First-principles data

When orthorhombic Co5Pd3 (Amm2) is calculated with r2SCAN-L (remark: doubtful: it includes the strain energy of another functional's geometry), the mixing enthalpy (reference states: Co and Pd, both in space group P63/mmc) is 61.66 meV per atom.
We ran MACE-MPA-0 (machine-learned potential) on a neutral interstitial oxygen atom in triclinic Y6RuI10 (P-1) (34-atom cell, from the pure elements) and found that its defect formation energy is -4.27 eV.
When a neutral missing aluminum atom (next to 1 P and 3 Sb) in trigonal GaAlPSb (P3m1) (48-atom cell, from the pure elements) is calculated with DFT (LDA) (remark: doubtful: it includes the strain energy of another functional's geometry), the defect formation energy is 2.22 eV.
We ran DFT (LDA) on thallium on the mercury site in orthorhombic AgHg2BS4 (Pmn21) (1 in 8) (remark: doubtful: the moment doesn't fit the electron count, so bands are partly filled on this k-mesh) and found that its M_tot per cell is 0.878 μ_B and its largest local magnetic moment (spin contribution) is 0.176 μ_B.